DFT results

Within HSE06 on r2SCAN geometries, a Zn atom (bonded to 4 O; 3.61 Å from the defect) at an O vacancy holding two H (charge +2; as one H on metal and a hydroxyl; the missing O was bonded to 1 In and 3 Zn; nearest metals Zn at 1.9 Å, Zn at 2.0 Å, In at 2.2 Å, Zn at 2.2 Å and Zn at 2.8 Å) in amorphous InZnO_x (In/Zn = 1/2) (remark: such values missed their lab check; a learned potential made the glass) is found to have a ⁶⁷Zn NMR quadrupolar coupling parameter C_Q of 36.3 MHz.